Calculated properties

According to r2SCAN+rVV10, a two-dimensional α-type In2Se3 monolayer (in a form with sixfold metals and the middle anion centred (AbCaB), on the polar form's lattice) (remark: not checked against measurements) has a relative energy with respect to the polar structure of 88.73 meV per 5-atom cell.

According to DFT (PBEsol), monolayer In2S3 in the α-In2Se3 structure (in a form with sixfold metals and the middle anion moved along a lattice vector, on the polar form's lattice) (remark: not checked against measurements) has a relative energy with respect to the polar structure of -27.46 meV per 5-atom cell.

At the DFT (r2SCAN) level, an α-In2Se3-type monolayer of Ga2S3 (at +4% biaxial strain, in a form with sixfold metals and the middle anion centred (AbCaB), on the polar form's lattice) (remark: not checked against measurements) shows a relative energy with respect to the polar structure of 683.48 meV per 5-atom cell.